First-principles data

When ordered Sn0.125Ge0.625Si0.25 in I-4 is calculated with OFR2, the formation energy is 0.03 eV/atom.
When Mo2Re2S5TeSe2 in Pm is calculated with rVV10, the formation energy is -0.49 eV/atom.